Computed values

Compound  Case  Theory  Remark  Vacancy-mediated migration barrier into an adjacent Nb vacancy [eV]
Ge substituting for Nb in amorphous Ni60Nb40  mean across local environments, one per site  RPBE on r2SCAN geometries  not checked against measurements; a learned potential made the glass; only 1 site gave a value; sites were chosen for an easy hop of the host's atom  0.25